First-principles data

ferroelectric LiTaO3, Pd interstitial by r²SCAN with HSE06 band edges (remark: a lower state may be missing; a charge may not be stable; the guest may have taken a host atom's site) → E_ZPL (electron capture, initial charge +3) 3.00 eV, reorganisation energy λ for electron capture by a centre of charge +3 1.28 eV, mean phonon energy of the q → q − 1 electron-capture transition with q = +3 65 meV, HR factor S, lower limit (e⁻ capture, charge state +3) 19.6, classical nonradiative multiphonon (NMP) barrier for electron capture in charge state +3 0.58 eV, 300 K emission peak width (FWHM) for capture of a CBM electron by the +3 charge state 0.74 eV
c-In2O3, Tc-for-In substitution, 6-fold O-coordinated In site, mean distance 2.19 Å, total magnetic moment 2 μB for q = +2 and 3 μB for q = +1, metastable configuration for q = +1 by r2SCAN (remark: from an extrapolated curve; such values missed their lab check) → lattice relaxation energy in charge state +1, starting from the relaxed structure of charge state +2 1.00 eV, Huang–Rhys factor on the q = +1 potential energy surface, starting from the q = +2 structure 24
(0001) surface of β-Si3N4 with NH2 and NH coverages of 6.0 and 6.0 nm⁻², Hf atom (in a molecule with no bond to the surface; bonded to 4 N) of intact adsorbed Hf(NEtMe)4, coverage 0.67 × 10¹⁴ cm⁻² by PBEsol ΔSCF on r²SCAN+rVV10 geometries (remark: not checked against measurements; less sure for a transition metal in a compound) → hafnium 4f7/2 photoemission binding-energy shift ΔE_b, referenced to Hf bound to 4 N in tetrakis(ethylmethylamino)hafnium gas -0.50 eV
hydroxylated monoclinic HfO2(-111), with 2.3 terminal OH and 2.3 bridging OH per nm², reaction O-H* + SiMeCl3 → O-SiMeCl2* + HCl (first ligand exchange), 1.31 nm² cell by RPBE//r²SCAN+rVV10 (remark: not checked against measurements; that state lies past the path's highest saddle) → reactant adsorption energy (negative if bound) 0.26 eV
bare GaAs(110) surface, recoil ejection of As from the surface, kick 50° from the outward normal at a random open azimuth to the outermost As, which has 3 As-Ga bonds to the surface, 1.35 nm² cell at 0 K by r²SCAN molecular dynamics (remark: not checked against measurements; it probably has to squeeze past another atom; a weaker kick sends it skimming sideways, and might free it in the end) → threshold recoil energy 9.80 eV, threshold recoil energy as a multiple of the removal energy without relaxation 1.70
GaN(10-10) fully covered by NH2 on the top Ga sites and H on the top N sites, one per site, reaction NH2* + N2H4 → NHNH2* + NH3 (surface group's replacement), A = 0.99 nm² per surface cell by r²SCAN+rVV10 → zero-point energy correction to the activation energy from the adsorbed state -0.08 eV, ΔZPE of the transition state relative to the separated reactants 0.00 eV, zero-point energy correction to the adsorption energy before reaction 0.08 eV, ZPE correction to the reaction energy, separated reactants → separated products -0.05 eV
gaseous LaCl2(NEt2), name: dichloro(diethylamido)lanthanum by binary-encounter-Bethe (BEB) theory on Hartree-Fock orbitals with an ωB97M-V threshold (remark: not checked against measurements) → Maxwellian EII rate coefficient at kT_e = 2 eV 6.8e-16 m³/s, Maxwellian EII rate coefficient at kT_e = 3 eV 5.2e-15 m³/s, Maxwellian EII rate coefficient at kT_e = 5 eV 3.3e-14 m³/s, Maxwellian EII rate coefficient at kT_e = 10 eV 1.7e-13 m³/s
α-cristobalite SiO2(101) with 4.9 single silanols per nm², band of the Si-O stretch of O bonded to Hf and Si (mixed with the Hf-O stretch of O bonded to Hf and Si; one mode per cell) at the reacting site before the step O-Hf(OMe)3* + H2S → O-Hf(OMe)2(SH)* + MeOH (earlier: Hf(OMe)4 monomer binds at O-H and loses OMe as MeOH), 1.6 nm² cell by r²SCAN+rVV10 (remark: not checked against measurements) → absolute IR intensity A per cell (E-field perpendicular to the surface) 450 km/mol
wurtzite AlN, Si-O pair (Si_{Al}–O_{N}), charge -1, spin 1/2, about Cs symmetry, nucleus: O with 3 Al at 1.75 to 1.82 Å, part of the defect, 2.73 Å from the atom with the most spin by DD-PBE0 on HSE06 geometries → Fermi contact hyperfine coupling a_iso of ¹⁷O 6.63 MHz, anisotropic part b of the ¹⁷O hyperfine interaction (A∥ = a_iso + 2b) -3.90 MHz, ¹⁷O quadrupole coupling constant 3.76 MHz, spin density integrated over the atom's Voronoi cell 0.021 electrons
the gas-phase protolysis Sc(acac)3 + HI → Sc(acac)2I + Hacac, Hacac: acetylacetone (enol), acac: acetylacetonate by PBE0-D3(BJ)//ωB97X-D3(BJ) (remark: the same calculation in ωB97M-V missed its lab check on activation energies) → enthalpy change at 298 K from the separated reactants to the singlet activated complex of step 2 of 2 -7.3 kJ/mol
C at an interstitial site near the interface between (0001)-oriented 4H-SiC and its Al2O3 overlayer, depth 4.4 Å in a-Al2O3 from interface 2 with the C face (000-1) of 4H-SiC, bonding 1Al+2O (charge +2) and 3Al+1O (charge -2) by HSE06 (remark: one site in one model; a metastable level; includes a wider rearrangement of the stack; not converged with the cell's size; this method missed its lab check) → (+2/+1) charge transition level above the VBM of 4H-SiC 2.06 eV, +2/+1 ionization level below the CBM of 4H-SiC 1.08 eV, E_t − E_v (+2/+1), a-Al2O3 4.10 eV, (+2/+1) charge transition level below the CBM of amorphous Al2O3 1.34 eV, (+1/0) charge transition level above the VBM of 4H-SiC 0.95 eV, +1/0 ionization level below the CBM of 4H-SiC 2.18 eV
diamond-cubic Ge in Fd-3m, cubic, Sb–vacancy pair (E center) (V_{Ge}–Sb_{Ge}), at the measured lattice, charge 0, spin 1/2, about Cs symmetry, nucleus: Ge with 3 Ge at 2.45 Å and 1 Sb at 2.66 Å, 6.06 Å from the atom with the most spin by DD-PBE0 on HSE06 geometries → spin density integrated over the atom's Voronoi cell 0.026 electrons
the reactant complex of the gas-phase reaction MoH2Cp2 + SiH(OSiH3)3 → MoH(Si(OSiH3)3)Cp2 + H2, singlet; second reactant: a molecular model of a hydride; surface modeled: silica by PW6B95-D3(BJ)//ωB97X-D3(BJ) (remark: not checked against measurements) → H_rel (298 K, separated reactants as zero) -34.6 kJ/mol
reaction Ru(MeCp)2* → Ru(cyclo[C(CH2)CHCHCHCH])(MeCp)* + H* on Ru(0001) precovered with 7.5 O per nm², in-plane cell area 1.59 nm² by r²SCAN+rVV10//rev-vdW-DF2 (remark: the same calculation in rev-vdW-DF2 missed its lab check on clean surfaces' barriers; the barrier may be too high, as the path starts above the reactants' lowest state; any barrier to entering the layer is left out) → transition-state level on the energy profile, with the gas-phase reactant as zero -0.84 eV
hexagonal La2O3 in P-3m1, Ti on La's site, net spin 1 μB at charge 0 and 0 μB at charge -1, in a metastable form at charge 0 by HISS (remark: the spin is unsure; a lower electronic state was found; the host also self-traps holes; such values missed their lab check) → photon energy of vertical emission on hole capture at charge -1, if radiative 4.03 eV
rhombohedral LaAlO3 in R-3c, F on O's site next to a vacancy of Al, charge -2, atom: O with 1 Al at 1.81 Å and 4 La at 2.39 to 2.75 Å, 2.1 Å from the defect by HSE06 ΔSCF on r²SCAN geometries (remark: such values missed their lab check) → O 1s BE shift vs. pristine crystal -1.11 eV
clean monoclinic ZrO2(-111) slab, N atom (in C12H29N3Ta; bonded to 2 C and Ta; one of 2 alike) of reacted Ta(NtBu)(NEt2)3 (split into C12H29N3Ta (on O and Zr) and C4H10N (on Zr)), coverage 0.56 × 10¹⁴ cm⁻² by PBEsol ΔSCF on r²SCAN+rVV10 geometries (remark: its lab check passed, but had no case like this; other products may be lower) → N 1s binding energy (referenced to the vacuum level of the adsorbate-free surface, calibrated to one measured line) 403.60 eV
gaseous Sb(OEt)3, name: triethoxoantimony by binary-encounter-Bethe (BEB) theory on G0W0 levels//ωB97X-D3(BJ) (remark: this method missed its lab check) → σ_max (total electron-impact ionization) 27.3 Å²
Mo3Si in Pm-3n, cubic, one added atom of molybdenum, on a Si site, having kicked out the Si atom by PBEsol + defect scattering theory (remark: not checked against measurements; less reliable, as a host atom has left its site) → residual resistivity per atomic percent in the dilute limit 49.2 μΩ cm per at.%
O vacancy with added H near the amorphous HfO2/amorphous Al2O3 interface, d_int = 5.0 Å (in a-Al2O3, from interface #1) by HISS (remark: one site in one model; not checked against measurements) → E_b(H) at constant q = 0 (vs. free H atom, E_b > 0 means bound) 2.00 eV, H binding energy with E_F at the conduction band edge of a-HfO2 (free-atom reference, positive = bound) 3.25 eV
amorphous oxide with a metal composition of In:Ga:Zn = 2:1:3, O atom (bonded to 1 In, 1 Ga and 2 Zn; 3.38 Å from the defect) at interstitial H (charge -1; as a hydroxyl; nearest metals Zn at 2.3 Å, In at 2.5 Å, Zn at 2.6 Å, In at 2.8 Å and In at 2.8 Å) by HSE06 on r²SCAN geometries (remark: such values missed their lab check; a learned potential made the glass; it may ionize in a larger cell; metals trap two of the electrons, and in HSE06 such forms are almost never as stable as charge +1) → NQCC C_Q for ¹⁷O 1.28 MHz
corundum (Al2O3), vacancy-Ga pair (V_{Al}–Ga_{Al}), charge -1, spin 1, about C1 symmetry, nucleus: Ga with 6 O at 1.81 to 2.19 Å, part of the defect, 6.56 Å from the atom with the most spin by PBEsol on HSE06 geometries → ⁶⁹Ga nuclear quadrupole coupling eQV_zz/h -16.7 MHz, spin density integrated over the atom's Voronoi cell 0.001 electrons
the gas-phase ligand exchange InH2Cl + SiH4 → InH3 + SiH3Cl by ωB97M-V//ωB97X-D3(BJ) (remark: not checked against measurements) → molar reaction enthalpy Δ_rH at T = 298 K 36.3 kJ/mol, free enthalpy of reaction Δ_rG at 100 °C and 1 bar 36.6 kJ/mol, free enthalpy of reaction Δ_rG at 200 °C and 1 bar 36.7 kJ/mol, free enthalpy of reaction Δ_rG at 300 °C and 1 bar 36.7 kJ/mol, free enthalpy of reaction Δ_rG at 400 °C and 1 bar 36.7 kJ/mol
TaAl3 in I4/mmm, tetragonal, D0₂₂ structure, (001)[010] shear at a constant hydrostatic pressure of 8 GPa, other stresses relaxed, stress and strain measured from the pressurized state by r2SCAN (remark: past the first instability in r2SCAN) → d_min(Ta–Al) at peak stress (neighbor pairs of the unstrained lattice) 2.61 Å, maximum Ta–Al bond length at peak stress (bonds as defined in the unstrained crystal) 3.43 Å, minimum Al–Al distance at maximum stress among atoms that are neighbors in the unstrained crystal 2.6 Å, longest Al–Al bond length at peak stress (bonds as defined in the unstrained crystal) 3.32 Å
Σ3 (55-1)/(117)[1-10] asymmetric tilt grain boundary in fcc Cu, 53-site bicrystal, 2.5 Å wide at its narrowest, GBs every 13 Å, 450 eV basis cutoff, strained along the GB normal at 0 K with lateral lattice constants fixed, ε = 0 at the pristine bicrystal length, positive = tensile by r2SCAN (remark: not fully relaxed) → normal stress under 15% tensile strain 9.5 GPa, normal stress under 18% tensile strain 8.0 GPa
Al(N(CH3)2)(acac) adsorbed on Al-terminated NiAl(100), acac: acetylacetonate by rev-vdW-DF2 → Bader charge on the adsorbate (net) -2.39 e, adsorption-induced work function shift Δφ for a surface area of 1.49 nm² per adsorbate -0.29 eV, top harmonic vibrational frequency of the adsorbed species 3033 cm^-1
NF3 on clean In0.5Ga0.5As(110), molecularly adsorbed at 0.69 per nm² by r²SCAN+rVV10 (remark: the alloy is an ordered stand-in; at best metastable, as a reacted form is lower in r2SCAN+rVV10) → Bader charge on the adsorbate (net, positive for electron loss) -0.03 e, shift in the local vacuum level above the surface upon adsorption -0.11 eV
SiO2 on Si(001) (model 3), Si atom (bonded to 1 H at 1.49 Å and 3 Si at 2.27 to 2.36 Å; bonded to the added H; 2.0 Å into the Si from the interface) at a Si vacancy with added 2 H (charge +2; 2.9 Å into the Si from the interface) in a stack by HSE06 ΔSCF (remark: atoms' shifts narrowly missed their lab check; one small model of the interface; atoms move off their sites; the frozen core made Si's shifts 12% too large in test molecules) → XPS binding-energy shift of Si 2p from the same atom's defect-free value 0.18 eV
amorphous In-Ga-O with In:Ga = 3:1, In atom (bonded to 6 O; 2.94 Å from the defect) at an O vacancy holding two H (charge +2; as one H on metal and a hydroxyl; the missing O was bonded to 4 In; nearest metals In at 2.2 Å, In at 2.2 Å, In at 2.2 Å, In at 2.7 Å and In at 3.8 Å) by r2SCAN (remark: not checked against measurements; a learned potential made the glass; without the cell's charged background, about 0.2 eV higher per unit of positive charge; with the core hole its sign may differ) → ΔE_B(In 1s, initial state) with respect to the pristine-film In average 0.10 eV, In 1s BE shift (initial state only, same atom, defective minus pristine) 0.31 eV
cubic Y2O3 in Ia-3, Cl migration by the vacancy mechanism, path: the lowest for long-range travel, on O's site, paired with a vacancy of O, charge +1 by r2SCAN (remark: a change of spin could lower the barrier; a rival form or path lies close; not checked against measurements) → lowest principal component of the activation elastic dipole tensor, transition state minus the orientation average of the ground state (positive if the crystal expands) -7.5 eV, second-largest eigenvalue of the migration dipole tensor P_sad − ⟨P_gs⟩, ground state averaged over its orientations, positive sign for dilation 0.0 eV, largest principal value of the saddle-point elastic dipole tensor relative to the orientationally averaged ground-state dipole tensor (positive for lattice expansion) 11.6 eV
amorphous SiOₓ with x = 1.5 (modelled as Si44O66), reaction Si-O + H2 → Si-H + H-O of one molecule with one Si-O bond, at one 1.65 Å bond picked for a low product, with the attacked Si bonded to 2 O and 2 Si, and the leaving O to 2 Si at an angle of 153° to the bond by rev-vdW-DF2 on r²SCAN+rVV10 geometries (remark: barely checked against measurements; the glass is a bond-switching model; probably about 0.2 eV too low, to judge by coupled cluster on molecules) → E(TS) − E(free molecule) − E(empty glass) 1.99 eV, E_a (from the molecule's lowest state next to the bond) 1.90 eV
rutile TiO2 in P4_2/mnm, tetragonal, H-Mg pair (H_{i}–Mg_{Ti}), charge 0, spin 1/2, about C1 symmetry, nucleus: O with 3 Ti at 1.92 to 2.01 Å, 2.69 Å from the atom with the most spin by r²SCAN on HSE06 geometries (remark: this charge is never the stable one) → ¹⁷O quadrupole coupling constant 1.33 MHz, spin density integrated over the atom's Voronoi cell 0.032 electrons